DFT results

HfNb3CN3 in P3m1 / GGA-PBEsol / bulk modulus 315 GPa
H4MgCdO4 in P1 / GGA-PBEsol / transverse speed of sound in a polycrystal 2.617 km/s / elastic Debye temperature 424.4 K
Ti2AgNiAl2 in P-6m2 / GGA-PBEsol / density of states within about 0.2 eV of the Fermi level 0.901 states/eV per atom / shear modulus (Hill average) 56.73 GPa / Young's modulus (Hill average) 149.1 GPa / elastic constant C11 246.2 GPa / elastic constant C12 105.3 GPa / elastic constant C13 86.90 GPa
CdMgSSe in P3m1 / r2SCAN meta-GGA / volume 26 Å³ per atom